DFT results

| crystal | symmetry | case | theory | remark | result |
|---|---|---|---|---|---|
| SnMg3SrN4 | Cm, #8 | - | DD-r2SCANH | - | theoretical minimum direct band gap 2.627 eV |
| 1T-HfS2 | P-3m1 | +1.5% uniaxial strain along [11-20] | MS1 | - | theoretical minimum direct band gap 2.089 eV |
| Al2NiCo | P4/mmm, #123 | on the lattice of CoNiZn2 | r2SCAN | - | near-Fermi-level density of states (DOS, window half-width ≈ 0.2 eV) 0.248 states/eV per atom; mean Fermi speed 8.028 10⁵ m/s; spin polarisation near the Fermi level 33.76 %; maximum spin magnetic moment on a single atom 0.961 μB |
| Zn3BeSe2Te2 | Pmm2, #25 | at 3 GPa | PBEsol | - | mean atomic volume 22.5 Å³/atom |
| In2SbSe | P4/mmm, #123 | - | r2SCAN | doubtful | mean Fermi speed 9.955 10⁵ m/s |
| ZrCu2Cl6 | R3, #146 | - | LDA | doubtful: it includes the strain energy of another functional's geometry | E_form -1.37 eV/atom |
| ZrBa6Te3Se5 | Fmm2, #42 | - | PBEsol | - | mean atomic volume 38.0 Å³/atom |
| TiGe2O6 | P-31m | - | rigid-ion Morse (force field) | - | compression modulus 242 GPa |
| Cu2AgSbTe4 | I-42m, #121 | - | r2SCAN | - | compression modulus 50 GPa |
| CuNa5O2Te | P4/mmm, #123 | - | PET-MAD-S 1.6 (machine-learned potential) | - | mean atomic volume 20.2 Å³/atom |
| SeO3 | P21/c | - | r2SCAN+D3(BJ)+SOC | - | theoretical minimum direct band gap 3.464 eV |
| LiAg2La3O6 | C2/m | - | MACE-MPA-0 (machine-learned potential) | without LO-TO splitting | highest Γ-point phonon frequency 616 cm-1 |